When neutral Ta_Ru (8-fold site) in Ti3TaRu4 in P4/mmm (32-atom supercell, elemental reference states) is calculated with PET-OMAD-S (machine-learned potential), the defect formation enthalpy ΔH_f is 1.96 eV.

We ran r²SCAN on a neutral Ir vacancy in RuIrNi2Al4 in R-3m (32-atom cell, from the pure elements) and found that its defect formation enthalpy ΔH_f is 1.47 eV.

When neutral Ga_Ni (site 2 of 3) in La2Ni4InGa3 in P-4m2 (30-atom supercell, elemental reference states) is calculated with PET-OMat-S (machine-learned potential), the defect formation enthalpy ΔH_f is -0.04 eV.

We ran PET-OMat-S (machine-learned potential) on neutral C_i in TaMo3Ge4Si4 in Pm (24-atom supercell, elemental reference states) and found that its defect formation enthalpy ΔH_f is 2.67 eV.

When neutral V_Fe in GdFeSi in P4/nmm (24-atom supercell, elemental reference states) is calculated with GGA-PBEsol, the defect formation enthalpy ΔH_f is 1.56 eV.

When neutral Si_Hf in zircon-type hafnium(IV) silicate (36-atom supercell, elemental reference states) is calculated with r²SCAN (remark: doubtful), the defect formation enthalpy ΔH_f is 7.81 eV.

We ran optB88-vdW on neutral Se_i in Cd8Se7Te in Pm (32-atom supercell, elemental reference states) (remark: doubtful: it includes the strain energy of another functional's geometry) and found that its defect formation enthalpy ΔH_f is 1.64 eV.

We ran HSE on a neutral In interstitial in InGaBP3 in Imm2 (30-atom cell, from the pure elements) (remark: doubtful: it includes the strain energy of another functional's geometry) and found that its defect formation enthalpy ΔH_f is 1.80 eV.

When neutral Ge_Te (next to 1 Ag, 2 Ge and 3 La) in LaAgGeTe3 in P2_1/m (24-atom supercell, elemental reference states) is calculated with PET-OMat-S (machine-learned potential), the defect formation enthalpy ΔH_f is 2.05 eV.

We ran HSE on neutral V_Al (site 3 of 7) in Al7P3As3Sb in Imm2 (28-atom supercell, elemental reference states) (remark: doubtful: it includes the strain energy of another functional's geometry) and found that its defect formation enthalpy ΔH_f is 4.05 eV.

We ran PET-MAD-S 1.6 (machine-learned potential) on neutral Ru_Si (next to 3 Ru and 6 Ta) in TaRuSi in P2_1/m (36-atom supercell, elemental reference states) and found that its defect formation enthalpy ΔH_f is 2.69 eV.

When neutral V_Si (next to 2 Ge and 2 Si) in GeSi3 in Pmmn (32-atom supercell, Si-rich conditions) is calculated with r²SCAN, the defect formation enthalpy ΔH_f is 3.62 eV.

We ran MACE-MPA-0 (machine-learned potential) on neutral H_i in Sc4BiSe3 in Pmmm (32-atom supercell, elemental reference states) and found that its defect formation enthalpy ΔH_f is 0.04 eV.

When a neutral Fe-on-Ru antisite (site 3 of 3) in Sc6Ru5Fe in Immm (24-atom cell, from the pure elements) is calculated with HSE (remark: doubtful: it includes the strain energy of another functional's geometry), the defect formation enthalpy ΔH_f is 1.32 eV.

We ran GGA-PBEsol on neutral V_Ba (site 2 of 2) in BaPtZn in P6_3/mmc (36-atom supercell, elemental reference states) and found that its defect formation enthalpy ΔH_f is 2.92 eV.

We ran GGA-PBEsol on neutral V_Ga (site 4 of 7) in Ga7PAs6 in Cm (42-atom supercell, elemental reference states) (remark: doubtful) and found that its defect formation enthalpy ΔH_f is 3.03 eV.

We ran rMS-RPBEl on a neutral Sr vacancy in SrTa3O6 in R3m (50-atom cell, from the pure elements) (remark: doubtful: it includes the strain energy of another functional's geometry) and found that its defect formation enthalpy ΔH_f is -3.95 eV.

We ran GGA-PBEsol on neutral Al_Cu (next to 3 Al, 1 Co, 3 Cu and 4 Hf) in Hf2CoCu3Al2 in P3m1 (32-atom supercell, elemental reference states) and found that its defect formation enthalpy ΔH_f is -0.02 eV.

We ran GGA-PBEsol on neutral V_Ga in NaIn2GaI4 in P2/m (32-atom supercell, elemental reference states) and found that its defect formation enthalpy ΔH_f is 0.36 eV.

When neutral Vac_Co in Hf2V3Co in R-3m (24-atom supercell, elemental reference states) is calculated with HSE (remark: doubtful: it includes the strain energy of another functional's geometry), the defect formation enthalpy ΔH_f is 3.72 eV.

When neutral V_Sc (next to 6 Al, 2 In and 6 Sc) in Sc6InAl5 in Immm (24-atom supercell, elemental reference states) is calculated with DFT-LDA (remark: doubtful: it includes the strain energy of another functional's geometry), the defect formation enthalpy ΔH_f is 1.50 eV.

When neutral Li_i in Si7C5 in Pm (24-atom supercell, C-rich conditions) is calculated with PET-OMAD-S (machine-learned potential), the defect formation enthalpy ΔH_f is 0.50 eV.

When neutral Y_Al (14-fold site) in LaY4Al5 in P4/mmm (40-atom supercell, elemental reference states) is calculated with MACE-MPA-0 (machine-learned potential), the defect formation enthalpy ΔH_f is 1.60 eV.

When neutral B_i in SrRhSn in P4/nmm (24-atom supercell, elemental reference states) is calculated with r²SCAN, the defect formation enthalpy ΔH_f is 0.92 eV.